Within r2SCAN ΔSCF on r2SCAN+rVV10 geometries, an O atom (in C2H5O3Zn; bonded to H and O; accepting an H bond from O, donating an H bond to O) of the adsorbed product of the step O-ZnEt* + O3 → O-Zn(CH2CH2-OOOH)* (earlier: ZnEt2 binds at O-H and loses Et as C2H6) on hydroxylated (0001) surface of wurtzite ZnO with 5.6 bridging OH groups per nm² (adsorbate coverage of 0.92 per nm²) (remark: not checked against measurements; the slab has an unscreened polarization field; the product may have lower forms) is found to have an initial-state contribution to the O 1s core-level shift relative to O bonded to O in gas-phase O<sub>3</sub> of -3.50 eV.

Within ωB97X-D3(BJ), the transition state of the gas-phase oxidative addition RhCl(PF3)2 + H2 → RhH2Cl(PF3)2 (singlet path, step 2 of 2) is found to have a bond length d_H–H of the cleaving bond of 1.25 angstrom, a MBO of the breaking H–H bond of 0.26, a Rh-H internuclear distance for the bond formed in going from reactants to products of 1.55 angstrom and a MBO of the Rh–H bond that forms in the reaction of 0.72.

Within DFT (r2SCAN), an In atom (bonded to 5 O; 2.94 Å from the defect) at an O vacancy holding one H (charge +1; as H on metal; the missing O was bonded to 2 In and 2 Zn; nearest metals Zn at 1.9 Å, In at 2.1 Å, In at 2.9 Å, Zn at 3.1 Å and Ga at 3.1 Å) in amorphous phase of In-Ga-Zn-O with 3:1:2 cation stoichiometry (remark: not checked against measurements; a learned potential made the glass; without the cell's charged background, about 0.2 eV higher per unit of positive charge; with the core hole its sign may differ) is found to have an initial-state In 1s binding energy relative to the average for indium in the defect-free film of -0.31 eV and an initial-state In 1s core-level binding energy shift relative to the same atom in the defect-free structure of -0.06 eV.

Within DFT (r2SCAN), a Ga atom (bonded to 4 O; 2.55 Å from the defect) at interstitial H (charge -1; as a hydroxyl; nearest metals Zn at 2.5 Å, Ga at 2.6 Å, Zn at 2.6 Å, Zn at 2.6 Å and Zn at 2.6 Å) in amorphous Ga-Zn mixed oxide with a molar Ga-to-Zn ratio of 1:1 (remark: not checked against measurements; a learned potential made the glass; it may ionize in a larger cell; metals trap two of the electrons, and in HSE06 such forms are almost never as stable as charge +1; includes a lasting rearrangement of the glass; without the cell's charged background, about 0.2 eV higher per unit of positive charge; with the core hole its sign may differ) is found to have an initial-state Ga 1s binding energy relative to the average for gallium in the defect-free film of 0.34 eV and an initial-state Ga 1s core-level binding energy shift relative to the same atom in the defect-free structure of 0.16 eV.

Cu(cyclo[CH<sub>2</sub>CH<sub>2</sub>CHCHCH<sub>2</sub>CHCHCH])(ads) on copper (111) was studied in r2SCAN+rVV10//rev-vdW-DF2 (remark: the same calculation in rev-vdW-DF2 missed its lab check), where its reaction energy of formation from solid copper, gaseous CH<sub>4</sub> and gaseous H<sub>2</sub> equals 9.37 eV.

a wurtzite AlN(0001) capacitor with short-circuited Rh(110) electrodes (single-domain slab with 8 cation planes, fcc rhodium strained to fit it, atomically abrupt interfaces, plane 1 at the tail end of the polarization vector) was studied in r2SCAN+rVV10 (remark: not checked against measurements), where its N(E<sub>F</sub>) in cation plane 7 equals 0.0057 per eV per cation and its N(E<sub>F</sub>) in cation plane 8 equals 0.014 per eV per cation.

the aqueous reaction Zr(OH)<sub>3</sub>-OSi(OH)<sub>3</sub> + F⁻ (Zr–O cleavage, Zr silicate cluster model) (3 added explicit waters, c(etchant) = 1 mol/L, via initial addition of the new group to the metal) was studied in r2SCAN-D4/SMD//B3LYP-D4 (remark: this method missed its lab check; the change with temperature is unreliable; the metal has fewer neighbors than in many solids, so may react far more easily than its film; the metal may hold too few waters; ωB97M-V's barriers on metals are below measured ones; forms with a further bridge, which can be much lower, were left out), where its log10 of the per-bond transition state theory rate in s⁻¹ at 80 °C in 1 M etchant equals 6.2.

gaseous Al(hfac) (name: (hexafluoroacetylacetonato)aluminium) was studied in ωB97X-D3(BJ), where its Hirshfeld partial charge on aluminum equals 0.19 e and its Hirshfeld charge on the hexafluoroacetylacetonato ligand equals -0.19 e.

thermal ALD of Ni2Si on Ni-terminated δ-Ni2Si(100) (axes b < a < c) from Ni(CH2CHCH2)Cp, then SiCl4, then H2 (doses: 10 Pa for 2 s then 100 Pa for 10 s then 100 Pa for 10 s, with 5 s purges) was studied in a mean-field microkinetic model on rev-vdW-DF2 (worse than guessing on published processes) (remark: this model missed its lab check; growth from the precursor alone may be false; the precursor already loosens a ligand as it lands; the model has no sink for the precursor's carbon, so any that stays limits growth; self-limited growth, off the film's composition), where its net Ni GPC at 100 °C equals 1.1 atoms/nm² and its net Si GPC at 100 °C equals 0.030 atoms/nm².

Within DFT (r2SCAN), nitrogen incorporated on the phosphorus sublattice (N<sub>P</sub>) in zincblende boron monophosphide (neutral charge state) is found to have a distance of the nitrogen atom from its nominal lattice position of 0.00 angstrom.

Within ωB97X-D3(BJ), gaseous Re(NMe2)⁻ (sextet, anion of: (dimethylamido)rhenium) is found to have a R_Re–N of 2.073 angstrom.

A Gd substitutional on Ge in rhombohedral GeTe (atoms exchanged with reservoirs of the pure elements) was studied in rev-vdW-DF2 with HSE06 band edges (remark: the guest's 4f shell is frozen; not checked against measurements), where its defect formation energy at mid-gap equals -2.34 eV and its thermodynamically stable charge state at E<sub>F</sub> = E<sub>VBM</sub> + E<sub>g</sub>/2 equals 1 e.

Within RPBE-D3(0) on r2SCAN+rVV10 geometries, one He atom on free-standing graphene with a divacancy whose 4 rim atoms are replaced by O (remark: r2SCAN+rVV10 missed its lab check on the few such cases measured; partly strain, at r2SCAN+rVV10's lattice constant) is found to have a relative energy of the membrane-crossing TS (free gas + sheet = 0) of 1.53 eV and a permeation barrier from the physisorbed state of 1.56 eV.

Within rev-vdW-DF2, SiHCH3(a) → SiCH3(a) + H(a) on the Ni(111) facet (remark: not checked against measurements) is found to have a surface reaction energy ΔE, each adsorbate in its own cell of -0.36 eV.

Nb on Al's site in alpha-Al2O3 (space group R-3c) was studied in hybrid DFT (HSE06) (remark: less sure for a partly filled d or f shell; the host's gap may be too narrow), where its transition level ε(2+/+) measured from the VBM equals 3.57 eV, its transition level ε(2+/+) measured down from the CBM equals 4.54 eV, its transition level ε(+/0) measured from the VBM equals 4.71 eV, its transition level ε(+/0) measured down from the CBM equals 3.40 eV, its transition level ε(0/-) measured from the VBM equals 6.16 eV and its transition level ε(0/-) measured down from the CBM equals 1.95 eV.

Within rev-vdW-DF2, the band of the Si-Si stretch of SiH2 bonded to Cl and Si (mixed with the motion of the slab's own bonds; one mode per cell) at the reacting site after the step SiH2Cl2(g) → SiH2Cl* + Cl* (at the two atoms of one dimer (bare Si and bare Si)) on otherwise H-passivated Si(001)-(2×1) surface (cell area 2.4 nm²) (remark: the product may have lower forms) is found to have an ω<sub>harm</sub> of 450 cm^-1.

the gas-phase dissociation Cu(NMe2)2 → Cu(NMe2) + NMe2 was studied in PBE0-D3(BJ)//ωB97X-D3(BJ) (remark: not checked against measurements), where its BDE at 0 K equals 2.66 eV.

Within LC-ωPBE-D3(BJ)/SMD//B3LYP-D4, the oxidation of the Ge–Si bond in the SiGe cluster model GeH<sub>2</sub>(SiH<sub>3</sub>)-SiH<sub>3</sub> by HO<sub>2</sub>⁻ in water (reactants plus 2 explicit H2O, etchant conc. 1 M, multistep oxidative route) (remark: this method missed its lab check) is found to have a ΔG of the reactant complex vs. separated reactants (25 °C) of 30.9 kJ/mol, a Gibbs free energy of the intermediate (bond intact) relative to the separated reactants at 25 °C of 31.6 kJ/mol, a Gibbs energy of the second transition state relative to the separated reactants (Ge-O forms, Ge-Si breaks and O-O breaks, 25 °C) of 74.1 kJ/mol and a Gibbs free energy change from the separated reactants to the product complex at 25 °C of -404.6 kJ/mol.

The reaction PH* → P* + H* (decomposition of an adsorbed fragment; the group's H moves to a surface Si atom that is two bonds from its site) bridging the two atoms of one dimer (Si and Si) on otherwise clean Si<sub>0.5</sub>Ge<sub>0.5</sub>(001)-(2×1) coherently strained to Si (−2.0% strain) (2.36 nm² surface cell) was studied in HSE06-D3(BJ)//r2SCAN+rVV10 (remark: r2SCAN+rVV10 missed its lab check on barriers; one random arrangement of the alloy; the path was followed in a higher electronic state), where its energy barrier equals 1.21 eV and its reverse activation energy equals 1.11 eV.

the bond scission of adsorbed Ru(CH<sub>2</sub>CHCH<sub>2</sub>) that gives Ru(CH<sub>2</sub>CHCH)* and H* on ruthenium (0001) was studied in RPBE//rev-vdW-DF2, where its energy barrier for the surface reaction from the adsorbed initial state equals 0.88 eV.

An O atom (in C2F3O2; bonded to C; accepting an H bond from O) of the adsorbed product of the step OH* + CF3COOH → O2CCF3* + H2O on a-SiO<sub>2</sub> (4.1 OH/nm²) (adsorbate coverage of 0.69 per nm²) was studied in PBEsol ΔSCF on r2SCAN+rVV10 geometries (remark: its lab check passed, but had no case like this; one small patch, and a learned potential made the glass; the surface is metastable, as it has a lower form; the product may have lower forms), where its O 1s core-electron binding energy (CEBE) from the adsorbate-free substrate's vacuum level on a scale anchored to one measured line equals 538.89 eV and its O 1s BE shift from the substrate signal equals 0.73 eV.

An interstitial hydrogen atom (H<sub>i</sub>) in diamond (carbon) (charge-neutral, 1 unpaired spin) was studied in r2SCAN + T-matrix and Boltzmann transport (remark: this method missed its lab check; leaves out scattering by the defect's spin or reorientation), where its k<sub>L</sub> (300 K, defect conc. 1e17 cm⁻³) equals 2340 W/mK, its phonon heat conductivity for 1 × 10¹⁸ defects per cubic centimetre at 300 K equals 2300 W/mK, its lattice thermal conductivity κ<sub>l</sub> (300 K, 1e19 defects/cm³) equals 2000 W/mK, its lattice contribution to the thermal conductivity at 300 K with 1 × 10²⁰ defects per cm³ equals 1210 W/mK and its phonon thermal conductivity at 300 K and a defect density of 1 × 10²¹ cm⁻³ equals 551 W/mK.

Within DFT (r2SCAN), interstitial F in amorphous InGaZnO4 of low density (5.53 g/cm³) (at a site where it rests at charge -1 as a fluoride ion, with F bonded to Ga at 2.04 Å, In at 2.31 Å, Fermi level at the conduction band minimum, against ½F2) (remark: a learned potential made the glass; not checked against measurements; one site in one model) is found to have a defect formation energy, q = -1 of -3.06 eV.

Within PBE0-D3(BJ)//ωB97X-D3(BJ), the gas-phase dissociative ionization e⁻ + SiH3(hfac) → SiH3⁺ + hfac + 2 e⁻ (hfac: hexafluoroacetylacetonato) (remark: not checked against measurements) is found to have a thermochemical reaction threshold ΔE(0 K) of 12.17 eV.